Relaxed structures from a DFT study of the etch step (*N)SiF3 + H2O(g) → *NH + SiF3(OH)(g) (H2O breaking the last Si-N back bond; once the site has reacted with 2 HF) on amorphous Si3N4 with 4.3 NH2 and 4.3 NH per nm²

They can include metastable forms, forms that only their symmetry keeps from distorting, and reference structures, such as a clean host or a free molecule. Many lattices were held, and may come from another functional. Learned potentials proposed many of the starting structures, and made any amorphous part.

A slab (3 F, 30 H, 45 N, 1 O and 31 Si atoms), relaxed in r2SCAN+rVV10 with the first 39 atoms held:
110
Lattice="10.7284 0 0 0.5929 10.8538 0 0 0 25" pbc="T T F"
H 2.188 4.547 6
H 5.754 2.33 6.18
H 10.494 4.261 6.169
H 3.997 7.335 6.398
H 6.981 8.052 6.418
H 3.483 2.948 6.589
H 6.258 10.457 6.727
H 5.228 4.859 6.786
Si 1.007 4.577 6.898
H 1.956 8.568 7.009
H 10.335 1.802 7.179
N 3.734 6.919 7.282
Si 5.192 1.868 7.478
N 3.711 2.662 7.536
N 8.811 6.255 7.483
H 2.967 10.382 7.474
N 5.474 0.144 7.553
H 8.732 0.884 7.606
H 11.187 8.916 7.608
N 0.959 6.191 7.706
Si 7.428 7.49 7.714
N 8.138 0.096 7.828
Si 4.791 5.75 7.882
Si 2.231 7.385 7.867
N 10.335 8.554 8.019
N 1.193 3.546 8.275
Si 10.277 6.88 8.401
N 3.258 10.443 8.433
Si 10.619 2.415 8.501
N 6.178 6.616 8.522
Si 6.697 0.455 8.707
N 6.376 2.136 8.839
Si 2.889 3.427 8.774
Si 9.291 9.658 8.783
Si 8.696 4.95 8.914
N 7.897 8.588 8.904
N 9.094 3.269 8.985
N 3.942 4.813 9.137
N 2.371 7.853 9.543
Si 2.264 0.79 9.636
N 0.545 1.156 9.591
Si 3.486 9.259 9.641
Si 7.466 3.047 9.832
N 9.791 5.982 9.784
N 7.271 4.748 9.865
N 3.099 2.246 9.985
N 4.988 8.64 10.01
Si 6.656 8.908 10.047
Si 6.441 6.203 10.209
N 7.111 10.531 10.34
N 9.667 10.456 10.304
Si 3.91 5.098 10.824
Si 10.501 0.293 10.898
N 3.405 10.555 10.863
Si 1.964 7.074 11.102
N 7.088 7.568 11.074
N 5.026 6.27 11.229
N 2.282 5.361 11.271
Si 10.015 5.801 11.443
N 7.68 2.568 11.48
Si 8.434 10.332 11.504
Si 3.634 2.441 11.622
N 4.606 3.797 11.635
Si 4.726 7.916 11.608
N 0.977 9.792 11.748
N 10.481 4.162 11.795
N 11.104 7.109 11.751
N 3.055 7.982 12.134
N 4.745 1.261 12.21
N 10.226 1.426 12.166
Si 4.491 10.644 12.234
Si 9.323 2.892 12.262
Si 1.404 4.277 12.379
N 8.957 8.882 12.404
Si 6.435 1.779 12.55
H 1.475 2.036 12.516
N 2.205 2.756 12.536
H 5.051 4.077 12.499
N 8.711 6.039 12.523
Si 10.643 8.613 12.477
N 5.422 9.222 12.52
Si 7.901 7.525 12.573
N 7.413 0.419 12.868
Si 2.195 9.326 12.883
H 10.156 0.937 13.054
H 8.663 5.374 13.288
H 5.526 9.085 13.521
N 3.264 10.528 13.516
H 7.892 10.71 13.701
N 9.033 3.262 13.934
N 0.908 8.78 13.924
N 6.172 2.656 14.012
N 1.311 4.894 13.993
H 1.092 5.877 14.098
N 7.036 7.522 14.063
H 5.224 2.839 14.308
H 6.83 3.364 14.313
H 9.884 3.632 14.358
H 8.681 2.51 14.517
H 2.084 4.648 14.598
H 7.123 6.697 14.639
H 7.056 8.352 14.643
H 1.002 8.088 14.655
Si 2.434 0.479 14.952
H 5.823 0.717 15.117
F 0.984 1.087 15.112
F 3.447 1.675 15.183
O 6.28 10.621 15.285
H 5.807 10.584 16.123
F 3.23 10.403 16.221

A slab (3 F, 30 H, 45 N, 1 O and 31 Si atoms), relaxed in r2SCAN+rVV10 with the first 39 atoms held:
110
Lattice="10.7284 0 0 0.5929 10.8538 0 0 0 25" pbc="T T F"
H 2.188 4.547 6
H 5.754 2.33 6.18
H 10.494 4.261 6.169
H 3.997 7.335 6.398
H 6.981 8.052 6.418
H 3.483 2.948 6.589
H 6.258 10.457 6.727
H 5.228 4.859 6.786
Si 1.007 4.577 6.898
H 1.956 8.568 7.009
H 10.335 1.802 7.179
N 3.734 6.919 7.282
Si 5.192 1.868 7.478
N 3.711 2.662 7.536
N 8.811 6.255 7.483
H 2.967 10.382 7.474
N 5.474 0.144 7.553
H 8.732 0.884 7.606
H 11.187 8.916 7.608
N 0.959 6.191 7.706
Si 7.428 7.49 7.714
N 8.138 0.096 7.828
Si 4.791 5.75 7.882
Si 2.231 7.385 7.867
N 10.335 8.554 8.019
N 1.193 3.546 8.275
Si 10.277 6.88 8.401
N 3.258 10.443 8.433
Si 10.619 2.415 8.501
N 6.178 6.616 8.522
Si 6.697 0.455 8.707
N 6.376 2.136 8.839
Si 2.889 3.427 8.774
Si 9.291 9.658 8.783
Si 8.696 4.95 8.914
N 7.897 8.588 8.904
N 9.094 3.269 8.985
N 3.942 4.813 9.137
N 2.371 7.853 9.543
Si 2.248 0.79 9.645
N 0.534 1.134 9.58
Si 3.487 9.256 9.631
Si 7.464 3.045 9.836
N 9.79 5.98 9.777
N 7.277 4.746 9.87
N 3.068 2.256 9.998
N 4.99 8.627 9.968
Si 6.66 8.914 10.053
Si 6.451 6.196 10.203
N 9.676 10.42 10.321
N 7.119 10.538 10.345
Si 3.936 5.076 10.825
Si 10.491 0.297 10.919
N 3.408 10.553 10.879
Si 1.976 7.05 11.09
N 7.103 7.56 11.07
N 5.04 6.264 11.233
N 2.304 5.34 11.283
Si 10.034 5.798 11.429
N 7.683 2.554 11.478
N 4.704 3.765 11.539
Si 8.439 10.339 11.531
Si 3.666 2.454 11.607
Si 4.723 7.907 11.562
N 11.111 7.121 11.702
N 10.482 4.158 11.767
N 1.001 9.822 11.806
N 3.069 7.96 12.124
N 4.735 1.268 12.243
N 10.13 1.398 12.161
Si 4.541 10.633 12.191
Si 9.318 2.882 12.256
H 5.115 3.992 12.445
Si 1.39 4.248 12.362
N 8.971 8.884 12.44
N 5.454 9.212 12.436
N 2.268 2.785 12.537
N 8.761 6.053 12.539
Si 10.654 8.604 12.477
Si 6.434 1.803 12.568
Si 7.93 7.52 12.556
N 7.325 0.388 12.882
Si 2.186 9.26 12.909
H 10.657 1.191 13.006
H 8.636 5.354 13.265
H 5.888 9.035 13.345
H 2.227 2.494 13.506
N 3.41 10.298 13.67
H 7.97 10.774 13.775
N 6.16 2.865 13.881
N 9.056 3.289 13.927
N 0.917 8.67 13.926
N 1.23 4.796 13.994
N 7.019 7.61 14.033
H 4.042 9.623 14.117
H 0.695 5.636 14.167
H 6.919 3.409 14.266
H 9.928 3.633 14.331
H 6.482 6.792 14.297
H 8.728 2.523 14.507
F 1.132 0.991 14.566
H 5.446 2.616 14.553
H 2.04 4.765 14.601
H 1.032 7.9 14.571
H 7.546 7.931 14.837
Si 2.613 0.536 15.181
F 3.032 2.111 15.312
O 4.212 0.005 15.504
H 4.54 0.301 16.358
F 2.552 10.756 16.5

A slab (3 F, 30 H, 45 N, 1 O and 31 Si atoms), relaxed in r2SCAN+rVV10 with the first 39 atoms held:
110
Lattice="10.7284 0 0 0.5929 10.8538 0 0 0 25" pbc="T T F"
H 2.188 4.547 6
H 5.754 2.33 6.18
H 10.494 4.261 6.169
H 3.997 7.335 6.398
H 6.981 8.052 6.418
H 3.483 2.948 6.589
H 6.258 10.457 6.727
H 5.228 4.859 6.786
Si 1.007 4.577 6.898
H 1.956 8.568 7.009
H 10.335 1.802 7.179
N 3.734 6.919 7.282
Si 5.192 1.868 7.478
N 3.711 2.662 7.536
N 8.811 6.255 7.483
H 2.967 10.382 7.474
N 5.474 0.144 7.553
H 8.732 0.884 7.606
H 11.187 8.916 7.608
N 0.959 6.191 7.706
Si 7.428 7.49 7.714
N 8.138 0.096 7.828
Si 4.791 5.75 7.882
Si 2.231 7.385 7.867
N 10.335 8.554 8.019
N 1.193 3.546 8.275
Si 10.277 6.88 8.401
N 3.258 10.443 8.433
Si 10.619 2.415 8.501
N 6.178 6.616 8.522
Si 6.697 0.455 8.707
N 6.376 2.136 8.839
Si 2.889 3.427 8.774
Si 9.291 9.658 8.783
Si 8.696 4.95 8.914
N 7.897 8.588 8.904
N 9.094 3.269 8.985
N 3.942 4.813 9.137
N 2.371 7.853 9.543
Si 2.26 0.792 9.637
N 0.541 1.145 9.588
Si 3.481 9.261 9.637
Si 7.467 3.046 9.83
N 9.79 5.982 9.78
N 7.274 4.747 9.869
N 3.096 2.242 9.98
N 4.985 8.634 9.974
Si 6.655 8.914 10.05
Si 6.445 6.197 10.203
N 9.68 10.42 10.32
N 7.122 10.534 10.342
Si 3.917 5.09 10.827
Si 10.503 0.291 10.91
N 3.398 10.559 10.882
Si 1.967 7.064 11.094
N 7.097 7.562 11.07
N 5.034 6.27 11.231
N 2.287 5.356 11.274
Si 10.032 5.798 11.432
N 7.684 2.563 11.472
Si 8.437 10.336 11.52
Si 3.642 2.442 11.615
N 4.618 3.79 11.612
Si 4.713 7.915 11.569
N 11.104 7.123 11.717
N 10.487 4.159 11.771
N 0.992 9.82 11.812
N 10.194 1.427 12.147
N 3.059 7.968 12.127
N 4.752 1.26 12.201
Si 4.514 10.642 12.224
Si 9.325 2.896 12.25
Si 1.403 4.266 12.375
N 8.964 8.886 12.444
N 2.229 2.769 12.538
H 5.066 4.004 12.501
N 8.752 6.051 12.535
Si 10.651 8.606 12.488
N 5.44 9.218 12.453
Si 6.433 1.809 12.55
Si 7.924 7.52 12.552
H 1.539 2.029 12.67
N 7.374 0.417 12.877
Si 2.196 9.282 12.923
H 10.244 0.984 13.058
H 8.647 5.365 13.276
H 5.862 9.019 13.362
N 3.373 10.385 13.648
H 7.921 10.745 13.739
N 6.159 2.864 13.867
N 9.061 3.279 13.923
N 0.91 8.702 13.935
N 1.265 4.87 13.988
N 7.014 7.608 14.037
H 0.967 5.828 14.114
H 3.936 9.752 14.225
H 6.917 3.406 14.257
H 9.922 3.65 14.328
H 6.443 6.797 14.255
H 8.728 2.526 14.514
H 5.423 2.639 14.521
F 0.912 1.035 14.577
H 2.025 4.651 14.618
H 1.015 7.994 14.647
H 7.587 7.819 14.847
F 3.615 1.484 15.031
Si 2.273 0.66 15.339
O 3.048 10.053 16.089
F 1.893 1.513 16.677
H 2.884 10.125 17.033

A slab (3 F, 30 H, 45 N, 1 O and 31 Si atoms), relaxed in r2SCAN+rVV10 with the first 39 atoms held:
110
Lattice="10.7284 0 0 0.5929 10.8538 0 0 0 25" pbc="T T F"
H 2.188 4.547 6
H 5.754 2.33 6.18
H 10.494 4.261 6.169
H 3.997 7.335 6.398
H 6.981 8.052 6.418
H 3.483 2.948 6.589
H 6.258 10.457 6.727
H 5.228 4.859 6.786
Si 1.007 4.577 6.898
H 1.956 8.568 7.009
H 10.335 1.802 7.179
N 3.734 6.919 7.282
Si 5.192 1.868 7.478
N 3.711 2.662 7.536
N 8.811 6.255 7.483
H 2.967 10.382 7.474
N 5.474 0.144 7.553
H 8.732 0.884 7.606
H 11.187 8.916 7.608
N 0.959 6.191 7.706
Si 7.428 7.49 7.714
N 8.138 0.096 7.828
Si 4.791 5.75 7.882
Si 2.231 7.385 7.867
N 10.335 8.554 8.019
N 1.193 3.546 8.275
Si 10.277 6.88 8.401
N 3.258 10.443 8.433
Si 10.619 2.415 8.501
N 6.178 6.616 8.522
Si 6.697 0.455 8.707
N 6.376 2.136 8.839
Si 2.889 3.427 8.774
Si 9.291 9.658 8.783
Si 8.696 4.95 8.914
N 7.897 8.588 8.904
N 9.094 3.269 8.985
N 3.942 4.813 9.137
N 2.371 7.853 9.543
Si 2.257 0.788 9.649
N 0.537 1.147 9.583
Si 3.492 9.258 9.632
Si 7.467 3.047 9.832
N 9.796 5.977 9.78
N 7.277 4.749 9.87
N 3.079 2.251 10.001
N 4.992 8.625 9.979
Si 6.658 8.913 10.055
Si 6.447 6.201 10.205
N 9.669 10.435 10.313
N 7.118 10.535 10.345
Si 3.942 5.079 10.826
Si 10.496 0.302 10.901
N 3.405 10.541 10.873
Si 1.989 7.042 11.091
N 7.108 7.56 11.072
N 5.04 6.273 11.239
N 2.315 5.333 11.302
Si 10.041 5.777 11.428
N 7.7 2.558 11.47
N 4.703 3.77 11.544
Si 8.436 10.333 11.519
Si 3.681 2.45 11.62
Si 4.718 7.921 11.581
N 0.397 7.094 11.72
N 0.978 9.797 11.749
N 10.502 4.141 11.77
N 3.058 7.963 12.122
N 4.767 1.261 12.227
N 10.21 1.409 12.168
Si 9.342 2.876 12.252
Si 4.496 10.649 12.25
H 5.124 4 12.443
Si 1.409 4.256 12.403
Si 10.662 8.592 12.421
N 8.981 8.876 12.432
Si 6.45 1.8 12.547
N 8.77 6.046 12.538
N 5.438 9.225 12.468
N 2.337 2.834 12.618
Si 7.933 7.514 12.555
Si 2.229 9.34 12.835
N 7.378 0.404 12.876
H 10.218 0.95 13.076
H 1.913 2.113 13.191
H 8.631 5.345 13.26
H 5.796 9.028 13.402
N 3.249 10.549 13.487
H 8.054 10.801 13.772
N 6.196 2.87 13.861
N 9.067 3.258 13.927
N 0.931 8.727 13.907
N 1.172 4.861 14.004
N 7.035 7.593 14.043
H 0.612 5.691 14.138
H 6.958 3.412 14.244
H 9.932 3.614 14.339
H 6.502 6.767 14.291
H 8.727 2.494 14.503
H 5.45 2.689 14.515
H 1.099 7.916 14.495
H 3.524 10.46 14.46
H 1.95 4.84 14.649
H 11.154 9.948 14.672
H 7.59 7.872 14.844
O 10.83 10.853 15.118
F 1.104 2.075 15.443
Si 0.502 0.763 16.084
F 2.338 10.735 16.516
F 10.512 1.233 17.405

A slab (3 F, 30 H, 45 N, 1 O and 31 Si atoms), relaxed in r2SCAN+rVV10 with the first 39 atoms held:
110
Lattice="10.7284 0 0 0.5929 10.8538 0 0 0 25" pbc="T T F"
H 2.188 4.547 6
H 5.754 2.33 6.18
H 10.494 4.261 6.169
H 3.997 7.335 6.398
H 6.981 8.052 6.418
H 3.483 2.948 6.589
H 6.258 10.457 6.727
H 5.228 4.859 6.786
Si 1.007 4.577 6.898
H 1.956 8.568 7.009
H 10.335 1.802 7.179
N 3.734 6.919 7.282
Si 5.192 1.868 7.478
N 3.711 2.662 7.536
N 8.811 6.255 7.483
H 2.967 10.382 7.474
N 5.474 0.144 7.553
H 8.732 0.884 7.606
H 11.187 8.916 7.608
N 0.959 6.191 7.706
Si 7.428 7.49 7.714
N 8.138 0.096 7.828
Si 4.791 5.75 7.882
Si 2.231 7.385 7.867
N 10.335 8.554 8.019
N 1.193 3.546 8.275
Si 10.277 6.88 8.401
N 3.258 10.443 8.433
Si 10.619 2.415 8.501
N 6.178 6.616 8.522
Si 6.697 0.455 8.707
N 6.376 2.136 8.839
Si 2.889 3.427 8.774
Si 9.291 9.658 8.783
Si 8.696 4.95 8.914
N 7.897 8.588 8.904
N 9.094 3.269 8.985
N 3.942 4.813 9.137
N 2.371 7.853 9.543
Si 2.259 0.788 9.637
N 0.537 1.148 9.588
Si 3.484 9.26 9.634
Si 7.471 3.044 9.831
N 9.794 5.98 9.783
N 7.273 4.746 9.87
N 3.09 2.242 9.984
N 4.988 8.636 9.993
Si 6.657 8.909 10.046
Si 6.438 6.197 10.204
N 9.658 10.443 10.318
N 7.108 10.53 10.344
Si 3.914 5.09 10.829
Si 10.497 0.286 10.901
N 3.406 10.55 10.861
Si 1.965 7.069 11.097
N 7.095 7.558 11.064
N 5.028 6.273 11.235
N 2.285 5.359 11.271
Si 10.039 5.794 11.438
N 7.701 2.558 11.471
Si 8.423 10.337 11.526
Si 3.64 2.437 11.62
N 4.608 3.79 11.619
Si 4.702 7.92 11.581
N 11.109 7.114 11.739
N 0.979 9.787 11.748
N 10.495 4.15 11.773
N 3.051 7.977 12.13
N 4.754 1.259 12.21
N 10.234 1.416 12.171
Si 4.502 10.641 12.225
Si 9.339 2.884 12.253
Si 1.412 4.267 12.378
N 8.954 8.875 12.432
N 2.22 2.754 12.547
H 5.072 3.995 12.503
Si 7.909 7.513 12.547
Si 10.646 8.609 12.48
N 5.428 9.205 12.497
Si 6.442 1.803 12.551
H 1.5 2.026 12.564
N 8.774 6.063 12.553
N 7.396 0.426 12.887
Si 2.199 9.326 12.881
H 10.161 0.929 13.06
H 8.585 5.324 13.223
H 5.548 9.124 13.503
N 3.284 10.507 13.513
H 7.83 10.74 13.732
N 6.161 2.889 13.848
N 9.063 3.275 13.923
N 0.914 8.775 13.923
N 1.295 4.885 13.991
H 6.115 6.975 13.992
H 1.073 5.867 14.101
N 7 7.473 14.064
H 6.941 3.404 14.233
H 9.913 3.667 14.332
H 8.729 2.525 14.519
H 5.483 2.606 14.543
H 2.053 4.628 14.61
H 1.01 8.092 14.662
H 7.546 6.955 14.75
Si 2.516 0.4 14.991
H 6.696 9.061 15.005
F 1.122 1.128 15.165
O 6.415 9.979 15.234
F 3.631 1.485 15.268
H 6.089 9.945 16.138
F 3.2 10.241 16.206

A slab (3 F, 30 H, 45 N, 1 O and 31 Si atoms), relaxed in r2SCAN+rVV10 with the first 39 atoms held:
110
Lattice="10.7284 0 0 0.5929 10.8538 0 0 0 25" pbc="T T F"
H 2.188 4.547 6
H 5.754 2.33 6.18
H 10.494 4.261 6.169
H 3.997 7.335 6.398
H 6.981 8.052 6.418
H 3.483 2.948 6.589
H 6.258 10.457 6.727
H 5.228 4.859 6.786
Si 1.007 4.577 6.898
H 1.956 8.568 7.009
H 10.335 1.802 7.179
N 3.734 6.919 7.282
Si 5.192 1.868 7.478
N 3.711 2.662 7.536
N 8.811 6.255 7.483
H 2.967 10.382 7.474
N 5.474 0.144 7.553
H 8.732 0.884 7.606
H 11.187 8.916 7.608
N 0.959 6.191 7.706
Si 7.428 7.49 7.714
N 8.138 0.096 7.828
Si 4.791 5.75 7.882
Si 2.231 7.385 7.867
N 10.335 8.554 8.019
N 1.193 3.546 8.275
Si 10.277 6.88 8.401
N 3.258 10.443 8.433
Si 10.619 2.415 8.501
N 6.178 6.616 8.522
Si 6.697 0.455 8.707
N 6.376 2.136 8.839
Si 2.889 3.427 8.774
Si 9.291 9.658 8.783
Si 8.696 4.95 8.914
N 7.897 8.588 8.904
N 9.094 3.269 8.985
N 3.942 4.813 9.137
N 2.371 7.853 9.543
Si 2.265 0.79 9.635
N 0.546 1.156 9.59
Si 3.486 9.259 9.641
Si 7.466 3.047 9.832
N 9.79 5.983 9.784
N 7.271 4.748 9.866
N 3.099 2.246 9.985
N 4.989 8.642 10.012
Si 6.656 8.908 10.046
Si 6.44 6.202 10.21
N 7.111 10.531 10.34
N 9.667 10.457 10.303
Si 3.91 5.096 10.824
Si 10.502 0.293 10.898
N 3.404 10.555 10.863
Si 1.966 7.072 11.102
N 7.085 7.569 11.075
N 5.026 6.269 11.23
N 2.283 5.359 11.272
Si 10.016 5.801 11.443
N 7.68 2.566 11.48
Si 8.436 10.332 11.502
Si 3.635 2.44 11.621
N 4.608 3.795 11.634
Si 4.727 7.915 11.608
N 11.106 7.108 11.75
N 0.978 9.791 11.745
N 10.48 4.16 11.791
N 3.057 7.981 12.132
N 4.746 1.26 12.207
N 10.227 1.425 12.166
Si 4.492 10.643 12.233
Si 9.324 2.891 12.26
Si 1.402 4.275 12.379
N 8.959 8.88 12.399
Si 6.436 1.777 12.549
H 1.478 2.034 12.522
N 2.207 2.756 12.537
H 5.053 4.076 12.498
N 8.715 6.041 12.526
Si 10.645 8.613 12.475
N 5.421 9.22 12.527
Si 7.902 7.525 12.573
N 7.415 0.417 12.867
Si 2.196 9.325 12.881
H 10.153 0.936 13.054
H 8.655 5.368 13.283
H 5.503 9.082 13.529
N 3.264 10.527 13.514
H 7.895 10.708 13.7
N 9.032 3.263 13.932
N 0.909 8.779 13.921
N 6.174 2.653 14.012
N 1.298 4.886 13.994
H 1.062 5.865 14.106
N 7.035 7.518 14.063
H 5.224 2.839 14.303
H 6.83 3.363 14.311
H 9.882 3.634 14.357
H 8.679 2.512 14.515
H 2.068 4.646 14.605
H 7.033 8.361 14.626
H 7.185 6.715 14.658
H 1.004 8.086 14.651
Si 2.435 0.479 14.95
H 5.838 0.725 15.114
F 0.987 1.092 15.104
F 3.452 1.671 15.182
O 6.302 10.629 15.289
H 5.825 10.595 16.125
F 3.226 10.402 16.22
